{"compound": "hydroxylated (-111) surface of monoclinic HfO2 (2.3 terminal OH/nm², 2.3 bridging OH/nm², 2.3 H2O/nm²)", "system": "C atom (in C8H25N4Sn; bonded to 3 H and N; C-N 1.47 Å; one of 2 alike) of reacted Sn(NMe2)4 (turned into C8H25N4Sn (with H from the slab, on Hf and O)), surface concentration Γ = 0.76 nm⁻²", "method": "r2SCAN ΔSCF on r2SCAN+rVV10 geometries", "remark": "its lab check passed, but had no case like this; other products may be lower", "core-level C 1s binding energy (from the vacuum level of the adsorbate-free surface, calibrated to one measured line) [eV]": 290.83}
{"compound": "clean Rh(111) surface", "system": "C atom (in C4H10NSi; bonded to 2 H, N and C; one of 2 alike) of reacted SiH3(NEt2) (split into C4H10NSi (on Rh) and 3 × H (on Rh)), surface concentration Γ = 1.01 nm⁻²", "method": "r2SCAN ΔSCF on r2SCAN+rVV10 geometries", "remark": "its lab check passed, but had no case like this; other products may be lower; the hole is probably overscreened in this small cell", "core-level C 1s binding energy (from the Fermi level, calibrated to one measured line) [eV]": 285.64}
{"compound": "amorphous Al2O3 with 7.2 OH per nm²", "system": "C atom (in a molecule with no bond to the surface; bonded to 3 H and C; one of 2 alike) of intact adsorbed tricarbonyl(2,3-dimethylbutadiene)ruthenium, coverage 0.90 per nm²", "method": "HSE06 ΔSCF on r2SCAN+rVV10 geometries", "remark": "its lab check passed, but had no case like this; one small patch, and a learned potential made the glass; the surface is metastable, as it has a lower form", "core-level C 1s binding energy (from the vacuum level of the adsorbate-free surface, calibrated to one measured line) [eV]": 290.35}
{"compound": "Ru(0001)-p(2×2)-O (θ = 1/4, hcp sites)", "system": "C atom (in C2H5Zn; bonded to 2 H, C and Zn) of reacted ZnEt2 (split into C2H5Zn (on Ru) and C2H5 (on Ru)), surface concentration Γ = 0.57 nm⁻²", "method": "RPBE ΔSCF on r2SCAN+rVV10 geometries", "remark": "its lab check passed, but had no case like this; other products may be lower", "core-level C 1s binding energy (from the Fermi level, calibrated to one measured line) [eV]": 283.19}
{"compound": "hydroxylated monoclinic ZrO2 (-111) facet with 4.5 μ-OH groups per nm²", "system": "C atom (bonded to 3 C) of intact adsorbed benzaldehyde, surface concentration Γ = 0.75 nm⁻²", "method": "r2SCAN ΔSCF on r2SCAN+rVV10 geometries", "remark": "its lab check passed, but had no case like this; a bond of the surface opens", "core-level C 1s binding energy (from the vacuum level of the adsorbate-free surface, calibrated to one measured line) [eV]": 289.52}
{"compound": "amorphous InGaZnO4 with a surface OH density of 6.9 nm⁻²", "system": "C atom (bonded to 3 H and N; one of 6 alike) of intact adsorbed Ga(NMe2)3, surface concentration Γ = 0.86 nm⁻²", "method": "PBEsol ΔSCF on r2SCAN+rVV10 geometries", "remark": "its lab check passed, but had no case like this; one small patch, and a learned potential made the glass; the surface is metastable, as it has a lower form; a bond of the surface opens", "core-level C 1s binding energy (from the vacuum level of the adsorbate-free surface, calibrated to one measured line) [eV]": 290.63}
{"compound": "hydroxylated anatase TiO2(001), with 4.7 terminal OH per nm²", "system": "C atom (in C7H20NSi, which has no bond to the surface; bonded to 3 H and Si; C-Si 1.87 Å) of reacted SiMe3(NEt2) (turned into C7H20NSi (with H from the slab, with no bond to the surface)), coverage 0.78 per nm²", "method": "r2SCAN ΔSCF on r2SCAN+rVV10 geometries", "remark": "its lab check passed, but had no case like this; the real surface's full reconstruction is left out; other products may be lower", "core-level C 1s binding energy (from the vacuum level of the adsorbate-free surface, calibrated to one measured line) [eV]": 290.96}
{"compound": "Si(100)-(2×1), with one OH and one H on each dimer, and every OH on the same side of the row", "system": "C atom (in a molecule with no bond to the surface; bonded to H and 2 N) of intact adsorbed imidazole, coverage 0.85 per nm²", "method": "PBEsol ΔSCF on r2SCAN+rVV10 geometries", "remark": "the surface is metastable, as it has a lower form", "core-level C 1s binding energy (from the vacuum level of the adsorbate-free surface, calibrated to one measured line) [eV]": 291.46}
{"compound": "bare W(110)", "system": "C atom (in C3NiO3; bonded to O and Ni, and to 3 W of the surface; one of 2 alike) of the adsorbed product of the step Ni(CO)4 → Ni(CO)3* + CO*, coverage 0.88 per nm²", "method": "RPBE ΔSCF on r2SCAN+rVV10 geometries", "remark": "its lab check passed, but had no case like this; the product may have lower forms", "core-level C 1s binding energy (from the Fermi level, calibrated to one measured line) [eV]": 284.65}
{"compound": "pristine InAs (110) facet", "system": "C atom (in C2H5Zn; bonded to 2 H, C and Zn) of the adsorbed product of the step ZnEt2 → ZnEt* + Et*, surface concentration Γ = 0.64 nm⁻²", "method": "PBEsol ΔSCF on r2SCAN+rVV10 geometries", "remark": "its lab check passed, but had no case like this; the product may have lower forms", "core-level C 1s binding energy (from the vacuum level of the adsorbate-free surface, calibrated to one measured line) [eV]": 288.66}
{"compound": "hydroxylated bixbyite Y2O3(111) substrate with 3.1 × 10¹⁴ bridging OH groups/cm²", "system": "C atom (in C2H6Al; bonded to 3 H and Al; C-Al 1.99 Å) of the adsorbed product of the step O-H* + AlMe3 → O-AlMe2* + CH4, surface concentration Γ = 0.52 nm⁻²", "method": "HSE06 ΔSCF on r2SCAN+rVV10 geometries", "remark": "its lab check passed, but had no case like this; the product may have lower forms", "core-level C 1s binding energy (from the vacuum level of the adsorbate-free surface, calibrated to one measured line) [eV]": 287.51}
{"compound": "pristine AlN (10-10) facet", "system": "C atom (bonded to 2 F, and to N and Al of the surface) of intact adsorbed CF2, surface concentration Γ = 1.08 nm⁻²", "method": "r2SCAN ΔSCF on r2SCAN+rVV10 geometries", "remark": "its lab check passed, but had no case like this; at best metastable, as a reacted form is lower", "core-level C 1s binding energy (from the vacuum level of the adsorbate-free surface, calibrated to one measured line) [eV]": 293.15}
{"compound": "pristine C54 TiSi2(001)", "system": "C atom (bonded to O and Mo; one of 3 alike) of intact adsorbed Mo(CO)6, surface concentration Γ = 0.64 nm⁻²", "method": "r2SCAN ΔSCF on r2SCAN+rVV10 geometries", "remark": "its lab check passed, but had no case like this; the thin slab distorts; the surface is metastable, as it has a lower form; at best metastable, as a reacted form is lower", "core-level C 1s binding energy (from the Fermi level, calibrated to one measured line) [eV]": 286.08}
{"compound": "α-cristobalite SiO2(101) with 4.9 Q³ silanols/nm²", "system": "C atom (in C12H21O5Ti; bonded to 3 C and Ti; C-C 1.38 to 1.52 Å, C-Ti 2.65 Å; one of 2 alike) of the adsorbed product of the step O-Ti(C5Me5)(OMe)2* + O3 → O-Ti(OMe)2(C5Me5O3)* (earlier: Ti(C5Me5)(OMe)3 binds at O-H and loses OMe as MeOH), surface concentration Γ = 0.61 nm⁻²", "method": "r2SCAN ΔSCF on r2SCAN+rVV10 geometries", "remark": "its lab check passed, but had no case like this; the product may have lower forms", "core-level C 1s binding energy (from the vacuum level of the adsorbate-free surface, calibrated to one measured line) [eV]": 289.92}
{"compound": "distorted cubic TaN(100) without adsorbates", "system": "C atom (bonded to 3 H and Al, and to Ta of the surface) of intact adsorbed AlMe2(OiPr), surface concentration Γ = 0.65 nm⁻²", "method": "RPBE ΔSCF on r2SCAN+rVV10 geometries", "remark": "its lab check passed, but had no case like this; the thin slab distorts; the surface is metastable, as it has a lower form; the slab is probably too thin, so it may be 0.4 eV off", "core-level C 1s binding energy (from the Fermi level, calibrated to one measured line) [eV]": 284.65}
{"compound": "bare (10-10)-oriented β-Si3N4 surface", "system": "C atom (in C2H5; bonded to 3 H and C) of reacted ZnEt2 (split into C2H5Zn (on N) and C2H5 (on Si)), surface concentration Γ = 0.76 nm⁻²", "method": "PBEsol ΔSCF on r2SCAN+rVV10 geometries", "remark": "its lab check passed, but had no case like this; other products may be lower", "core-level C 1s binding energy (from the vacuum level of the adsorbate-free surface, calibrated to one measured line) [eV]": 290.43}
{"compound": "clean Mo(110) surface", "system": "C atom (bonded to 3 H and C; C-C 1.52 Å) of intact adsorbed Hf(OEt)4, surface concentration Γ = 0.65 nm⁻²", "method": "PBEsol ΔSCF on r2SCAN+rVV10 geometries", "remark": "its lab check passed, but had no case like this; a charge-transfer final state, so the main line may lie higher", "core-level C 1s binding energy (from the Fermi level, calibrated to one measured line) [eV]": 284.83}
{"compound": "hydroxylated wz-ZnO(0001) (5.6 μ-OH nm⁻²)", "system": "C atom (in C9H21O3Ti; bonded to H, O and 2 C; C-O 1.41 Å, C-C 1.52 Å; one of 2 alike) of the adsorbed product of the step O-H* + Ti(OiPr)4 → O-Ti(OiPr)3* + iPrOH, surface concentration Γ = 0.92 nm⁻²", "method": "HSE06 ΔSCF on r2SCAN+rVV10 geometries", "remark": "its lab check passed, but had no case like this; the slab has an unscreened polarization field; the slab's own field lowers the top's lines by roughly 0.2 eV against the substrate's; the product may have lower forms", "core-level C 1s binding energy (from the vacuum level of the adsorbate-free surface, calibrated to one measured line) [eV]": 289.07}
{"compound": "clean Cu(111) surface", "system": "C atom (in CH3; bonded to 3 H, and to 3 Cu of the surface) of the adsorbed product of the step Pt(MeCp)Me3 → Pt(MeCp)Me2* + Me*, surface concentration Γ = 1.14 nm⁻²", "method": "r2SCAN ΔSCF on r2SCAN+rVV10 geometries", "remark": "its lab check passed, but had no case like this; the product may have lower forms", "core-level C 1s binding energy (from the Fermi level, calibrated to one measured line) [eV]": 283.78}
{"compound": "bare diamond(100), with symmetric dimers (2×1)", "system": "surface C atom (bonded to 3 C, and to Si of the adsorbate; 0.2 Å above the adsorbate-free surface's top heavy atom) beside reacted SiCl4 (split into Cl3Si (on C) and Cl (on C)), coverage 0.99 per nm²", "method": "r2SCAN ΔSCF on r2SCAN+rVV10 geometries", "remark": "its lab check passed, but had no case like this; other products may be lower", "core-level C 1s binding energy (from the vacuum level of the adsorbate-free surface, calibrated to one measured line) [eV]": 290.75, "core-level C 1s binding-energy shift (relative to the substrate's own line) [eV]": -0.20, "initial-state part of the C 1s shift (relative to the substrate's own line) [eV]": 0.12, "final-state (screening) part of the C 1s shift (relative to the substrate's own line) [eV]": -0.32}
{"compound": "bare Co(0001)", "system": "C atom (in C2H6N; bonded to 3 H and N; one of 2 alike) of the adsorbed product of the step Ti(NMe2)4 → Ti(NMe2)3* + NMe2*, coverage 1.19 per nm²", "method": "PBEsol ΔSCF on r2SCAN+rVV10 geometries", "remark": "its lab check passed, but had no case like this; the product may have lower forms", "core-level C 1s binding energy (from the Fermi level, calibrated to one measured line) [eV]": 285.04}
{"compound": "bare (010)-oriented β-Ga2O3 surface", "system": "C atom (in C6H18HfN3; bonded to 3 H and N; 2.0 Å above the adsorbate-free surface's top heavy atom; one of 5 alike) of the adsorbed product of the step Hf(NMe2)4 → Hf(NMe2)3* + NMe2*, surface concentration Γ = 0.73 nm⁻²", "method": "PBEsol ΔSCF on r2SCAN+rVV10 geometries", "remark": "its lab check passed, but had no case like this; the surface is metastable, as it has a lower form; the product may have lower forms", "core-level C 1s binding energy (from the vacuum level of the adsorbate-free surface, calibrated to one measured line) [eV]": 291.45}
{"compound": "adsorbate-free (111) surface of CoSi2 with Si/Co/Si as its top three atomic layers", "system": "C atom (bonded to 3 H and C) of intact adsorbed HNEtMe, surface concentration Γ = 0.91 nm⁻²", "method": "r2SCAN ΔSCF on r2SCAN+rVV10 geometries", "remark": "its lab check passed, but had no case like this; the hole is probably overscreened in this small cell", "core-level C 1s binding energy (from the Fermi level, calibrated to one measured line) [eV]": 285.63}
{"compound": "a-Si2N2O carrying 1.7 NH2, 3.4 OH and 3.4 NH groups per square nanometre", "system": "C atom (bonded to O and 2 C, and to N of the surface) of intact adsorbed hexafluoroacetylacetone (enol), surface concentration Γ = 0.85 nm⁻²", "method": "PBEsol ΔSCF on r2SCAN+rVV10 geometries", "remark": "its lab check passed, but had no case like this; one small patch, and a learned potential made the glass; the surface is metastable, as it has a lower form; at best metastable, as a reacted form is lower", "core-level C 1s binding energy (from the vacuum level of the adsorbate-free surface, calibrated to one measured line) [eV]": 293.43}